crystal; space group; case; method; remark; result
ZnO (space group P63mc) with 2.08% Mo occupancy of the Zn sites (8.8×10²⁰ Mo atoms per cm³); -; periodic array of neutral dopants, at the undoped r2SCAN lattice, no spin-orbit coupling; TASK on r²SCAN geometries; not checked against measurements; "share of the conduction band edge on Mo 1.4 %; spin splitting of the conduction band edge (minority minus majority) 0.051 eV"
TaN; Fm-3m; randomly placed N vacancies, 5.8 per 100 lattice sites, or 12% of the N sites; DFT-PBEsol; the perfect host distorts too; "density 15.5 g/cm³; volume change from the perfect crystal with as many sites (uncertain by 0.5 points or more) -1.4 %"
diamond (C); -; gallium–vacancy pair (Ga_C–v_C), in the lowest form on its migration path; DFT-r2SCAN; "depends on the cell's size; this method missed its lab check"; "lowest principal value of the elastic dipole (positive if it expands the crystal) (charge -2, Fermi level at the valence band top) -11.5 eV; middle principal value of the elastic dipole (positive if it expands the crystal) (charge -2, Fermi level at the valence band top) 27.0 eV; highest principal value of the elastic dipole (positive if it expands the crystal) (charge -2, Fermi level at the valence band top) 34.2 eV"
Ge(111):Cl; -; "reaction Si2H6(g) + Cl* → SiH3* + SiH3Cl(g) (exchange with a surface group; the two bonds swap partners) at a surface Ge atom, 1.25 nm² cell"; r²SCAN+rVV10; -; length of the new Si-Ge bond in the product 2.41 Å
clean Co(0001) surface; -; "C atom (in C6H6N; bonded to H and 2 C; one of 2 alike) of the adsorbed product of the step aniline → NHPh* + H* (aniline dissociates at a bond to H), coverage 1.19 per nm²"; PBEsol ΔSCF on r²SCAN+rVV10 geometries; "not checked against measurements; the product may have lower forms"; core-level C 1s binding-energy shift (relative to C bonded to H and 2 C in gaseous aniline, 1.39 and 1.40 Å from its heavy neighbours, after adding the adsorbate-free surface's work function) -0.19 eV
a-TiO₂ slab with 4.1 surface OH per nm²; -; "reaction MoCl5 → MoCl4* + Cl* at a full inhibitor layer of ethanol (bound by EtOH + OH* → C2H5O* + H2O; 4.1 per nm²), less one molecule per cell,, 1.46 nm² cell"; optB88-vdW//r²SCAN+rVV10; "not checked against measurements; one patch of a glass that a learned potential made"; reaction energy (from the separated reactants to the adsorbed products) -2.07 eV
N(CH₃)₂ on Si-terminated HfSi(210) (b < c < a setting); -; -; rev-vdW-DF2; -; "shortest bond from adsorbate N to surface Hf 2.06 Å; longest C-H bond length within the adsorbate 1.11 Å; longest C-N bond length within the adsorbate 1.46 Å"
beta-Si3N4; P63/m; Cd on Si's site, in its lowest form at each charge; DD-r²SCAN; "the spin is unsure; the supercell may bias an open shell's anisotropy; not checked against measurements"; "lowest principal value of the elastic dipole (positive if it expands the crystal) (charge 0) 18.0 eV; middle principal value of the elastic dipole (positive if it expands the crystal) (charge 0) 27.7 eV; highest principal value of the elastic dipole (positive if it expands the crystal) (charge 0) 33.4 eV"
Ni(111): C₂H₆* → 2 CH₃*; -; -; harmonic transition-state theory on RPBE//rev-vdW-DF2; the reactant is unbound in this method, so this means little; "log10 of the forward rate constant in s⁻¹ (200 °C) -14.9; log10 of the forward rate constant in s⁻¹ (300 °C) -10.3; log10 of the forward rate constant in s⁻¹ (400 °C) -7.1"
amorphous indium gallium zinc oxide with an atomic ratio of In:Ga:Zn = 1:3:6; -; "O atom (bonded to 1 In, 1 Ga and 1 Zn; to 1 In, 1 Ga and 2 Zn without the defect; 3.54 Å from the defect) at an O vacancy (charge 0; the missing O was bonded to 4 Zn; nearest metals Zn at 1.6 Å, Zn at 1.7 Å, Zn at 1.8 Å, Zn at 1.9 Å and Zn at 2.7 Å)"; LAK on r²SCAN geometries; "such values missed their lab check; a learned potential made the glass"; quadrupole coupling C_Q of ¹⁷O 3.16 MHz
model 2 of the SiO₂/Si(001) interface; -; Si dangling bond (backed by three Si, a centre of the Pb family) near the interface, 1.2 Å into the Si from interface 2, total charge 0, reaction: Si-H + HF → Si-F + H2; r²SCAN + transition-state theory with a kT/h prefactor; "one path at one site in one model; the products have a lower arrangement; not checked against measurements"; "log10 of the zero-point-corrected reverse rate per second (at 125 °C) -10.7; log10 of the zero-point-corrected reverse rate per second (at 400 °C) -0.8"
a (111) superlattice of perovskite SrTiO3 and SrHfO3; -; 1 and 1 cation planes in turn, stress-free, space group P21/c, pseudocubic axes a ≤ b ≤ c, single domain at 0 K and fixed strain; DFT-PBEsol; "the same calculation in r2SCAN+rVV10 missed its lab check; omits the quantum motion that keeps real SrTiO3 non-polar"; "lowest principal static permittivity 53.0; middle principal static permittivity 60.9; highest principal static permittivity 68.6"